First-principles data

Compound, Space group, Case, Theory, Result
monoclinic KHC5O4S2, P2_1/c, (100) surface, r2SCAN meta-GGA, E_surf 0.20 J/m^2
tetragonal Ga3MgCa, I-4m2, (112) surface, RPBE, DFT-RPBE adsorption energy E_ads of Cl -1.687 eV